First-principles data

At the DFT (PBEsol) level, Ru2RhCo4Ni (P4/mmm, #123) shows an energy of formation of 0.1 eV per atom.

According to PET-OMat-S (machine-learned potential), Cs2MgClI3 (Immm, #71) has an energy of formation of -1.6 eV per atom.

According to r2SCAN meta-GGA, Cd4Mg3S6Se (R3m, #160) has an energy of formation of -1.1 eV per atom.

At the HSE06 hybrid DFT level, Ni3Sn-type Ti3In (remark: doubtful: it includes the strain energy of another functional's geometry) shows an energy of formation of -0.1 eV per atom.